First-principles data

Formula & Space group & Method & Remark & Energy of mixing from NaCl and NaBr in the Fm-3m structure [meV/atom] \\
\hline
BrClNa2 & P4/mmm & LDA & doubtful: it includes the strain energy of another functional's geometry & 12.82 \\